Calculated properties

Within harmonic transition-state theory on r²SCAN+rVV10//rev-vdW-DF2, CCCHCHCCC* → CCHCHCC* + C2* on Ru(0001) (remark: the same calculation in rev-vdW-DF2 missed its lab check on barriers; the barrier may be too low, as DFT didn't follow the whole path) is found to have a decadic logarithm of the forward rate coefficient in s⁻¹ at 200 °C of 0.4, a decadic logarithm of the forward rate coefficient in s⁻¹ at 300 °C of 2.6, a decadic logarithm of the forward rate coefficient in s⁻¹ at 400 °C of 4.1 and a lg(k_rev/s⁻¹) at 300 °C, site-normalised, unit coverages of 0.8.
Within harmonic transition-state theory on optB88-vdW//rev-vdW-DF2, the surface step MoO2(acac)* → MoO2* + acac* on the Mo(321) surface (acac: acetylacetonate) (remark: the same calculation in rev-vdW-DF2 missed its lab check on barriers; a lower path, on which other bonds change too, may exist; a much lower path may exist) is found to have a decadic logarithm of the forward rate coefficient in s⁻¹ at 200 °C of -2.8, a decadic logarithm of the forward rate coefficient in s⁻¹ at 300 °C of 0.3, a decadic logarithm of the forward rate coefficient in s⁻¹ at 400 °C of 2.4 and a lg(k_rev/s⁻¹) at 300 °C, site-normalised, unit coverages of -7.2.